DFT results

We ran GGA-PBEsol on SiGe5 (space group I-4m2) (remark: without LO-TO splitting) and found that its highest Γ-point phonon frequency is 393 cm^-1.
When ordered Ca0.5Ba0.5SnO3 (space group P4/mmm) is calculated with r²SCAN, the theoretical lowest direct bandgap is 2.333 eV.